Simulation summary

Formula, Space group, System, Method, Remark, Result
ordered Hf₀.₅Zr₀.₅Fe₂Si, P4/mmm, "(111) facet, treated as non-magnetic", r2SCAN, -, surface energy 2.8 J/m²
orthorhombic perovskite NdLuO₃, -, -, HSE06, 4f levels left out, theoretical band gap 6.2 eV
Cr₂GeO₆, Pnma, -, r2SCAN, -, energy of formation -2.0 eV per atom
ordered Ta₀.₅Nb₁.₅CoSi₂, Pmm2, -, r2SCAN, -, energy of formation -0.7 eV per atom
cesium barium silicide (CsBa₄Si₅), Pmmn, -, r2SCAN+rVV10, the magnetic order is undecided, net moment 0.0 μB per atom
Ca₇La₁₆ZnSn₈O₄₈, P1̄, -, HSE06, -, energy of formation -2.9 eV per atom
lithium magnesium aluminum sulfide (LiMg₂AlS₄), Pmn2₁, -, r2SCAN, -, bulk modulus 52 GPa
Co-Ga compound Co₄Ga, P1̄, -, r2SCAN, the magnetic order is undecided, largest atomic moment 1.83 μB; magnetisation 1.38 T; size of the spin polarisation at Fermi level 57 %
Ti-Ni-Al compound TiNiAl, Imma, -, r2SCAN, -, shear modulus 100 GPa; Young's modulus 245 GPa
ZnHfTeO6, P312, -, DD-r2SCANH with spin-orbit coupling, -, excess of the least direct gap over the band gap by DD-r2SCANH 0.06 eV
Ir₆Pt₂B₈IBr₂, P1̄, -, r2SCAN, -, net moment 0.0 μB per atom
LuBi(BO₃)₂, R3̄, -, HSE06, -, theoretical least direct gap 5.37 eV
TlYTeSe, P2₁/m, -, r2SCAN+rVV10, -, volume 31 Å³ per atom
barium strontium bismuth bromide (BaSr₂BiBr₃), P4/mmm, -, HSE06, -, theoretical least direct gap 1.68 eV; theoretical band gap with spin-orbit coupling 1.32 eV; density 4.35 g/cm³; energy above competing phases 59 meV/atom
BaSrNF, R3m, -, r2SCAN+rVV10, -, net moment 0.0 μB per atom
MnPO₄, Cmcm, -, r2SCAN+U, -, theoretical band gap 0.0 eV
CaHf(PO4)2, Pnma, -, HSE06, -, theoretical band gap 7.1 eV
CuCd2InS4, I-42m, -, r2SCANh, -, volume 23 Å³ per atom
InBrCl₂, Fddd, "(111) facet, atoms: as cut", r2SCAN+rVV10, -, semilocal ionisation energy 8.13 eV; semilocal electron affinity 4.61 eV
Sc-Rh-Sn compound Sc₄Rh₃Sn, R3̄m, (112̄0) facet, RPBE, "on (11−20), next to Rh and Sc", energy of N2's fragments side by side in RPBE -0.58 eV
Ti-Ta-W-Hg compound TiTa₂W₅Hg, Cmcm, -, r2SCAN, -, volume 17 Å³ per atom
ordered Na₄MgIn₂Sn₀.₅Ge₀.₅Te₀.₅Se₂S₅.₅, P1, -, HSE06, -, theoretical least direct gap 0.74 eV; theoretical band gap with spin-orbit coupling 0.69 eV
Nb5Ge3B, P63/mcm, interstitial O, r2SCAN, -, binding energy of one added O atom 0.52 eV; volume that one added O atom takes up 11.4 Å³; change of the cell's net moment with one O atom added 0.00 μB
scandium titanium nitride (ScTi₂N₂), R3̄m, "neutral missing nitrogen atom (v_N), N-rich chemical potentials", r2SCAN, -, defect formation energy 4.6 eV